{"formula": "TiSnSi2O8", "sg": "Immm", "xc": "GGA-PBE", "calculated electronic band gap [eV]": 1.70}
{"formula": "I3 Sb1", "sg": "P6₃, no. 173", "xc": "rev-vdW-DF2", "remark": "without LO-TO splitting", "highest optical phonon frequency at Γ [1/cm]": 152, "experiment": "I3 Sb1 (R-3): highest zone-centre phonon = 177 cm⁻¹ (powder, Au mode, dispersed in Nujol, infrared absorption)"}
{"formula": "Co3 Mn1", "sg": "Pm3̄m, no. 221", "xc": "GGA-PBE", "remark": "doubtful", "density of states N(E) averaged over approximately E_F ± 0.2 eV [states/eV per atom]": 2.049, "avg. Fermi velocity v_F [10⁵ m/s]": 2.074}
{"formula": "Mo2 Nb1 W2", "sg": "Fmm2, no. 42", "xc": "rSCAN", "calculated electronic band gap [eV]": 0.00}
{"formula": "ordered Sc₀.₅In₀.₅N", "sg": "P3m1, no. 156", "xc": "PET-MAD-S 1.6 (machine-learned potential)", "elastic stiffness c44 [GPa]": 53.79, "Poisson's ratio from the Hill-averaged bulk and shear moduli": 0.340, "polycrystalline longitudinal sound velocity [km s⁻¹]": 6.131, "v_t (polycrystal) [km s⁻¹]": 3.017, "θ_D from elastic constants [K]": 409.2}
{"formula": "cubic AlP", "xc": "GFN1-xTB (tight binding)", "atomic volume [Å^3/atom]": 21.5}
{"formula": "Ta", "sg": "Im3̄m, no. 229", "xc": "r²SCAN", "K_0 [GPa]": 203, "experiment": "bulk modulus = 200 GPa (300 K)"}
{"formula": "LaPd2Ge2", "sg": "I4/mmm", "xc": "GGA-PBE", "mass per unit volume [g/cm³]": 8.327, "avg. NN distance r_NN [angstrom]": 2.706, "unit cell dimension a [angstrom]": 4.409, "c [angstrom]": 10.20, "mean distance between the palladium site and the 4 closest atoms [angstrom]": 2.551, "experiment": "a = 4.338, c = 10.063 Å (CeAl2Ga2 type)"}
{"formula": "K2Se", "sg": "P63/mmc", "xc": "HSE06@PBE", "calculated electronic band gap [eV]": 2.97}
{"formula": "As1 Ga6 N5", "sg": "Cm, no. 8", "xc": "PET-OMat-S (machine-learned potential)", "K_0 [GPa]": 129}
{"formula": "Al2 As6 Ga5 Sb1", "sg": "R3m, no. 160", "case": "at 8 GPa", "xc": "GGA-PBEsol", "unit cell dimension a [angstrom]": 3.925, "c [angstrom]": 67.49, "mass per unit volume [g/cm³]": 5.388, "avg. NN distance r_NN [angstrom]": 2.390, "minimum first-shell coordination distance d_min of As [angstrom]": 2.377, "maximum distance from As to its first-shell neighbors [angstrom]": 2.394}
{"formula": "ordered Al₀.₅In₀.₅N", "sg": "P3m1, no. 156", "case": "keeping the AlGaN₂ lattice", "xc": "GGA-PBEsol", "Hill shear modulus [GPa]": 51.72, "isotropic Young's modulus in the Voigt–Reuss–Hill (VRH) scheme [GPa]": 146.9, "elastic stiffness c11 [GPa]": 381.0, "elastic stiffness c12 [GPa]": 260.2, "elastic stiffness c13 [GPa]": 256.6}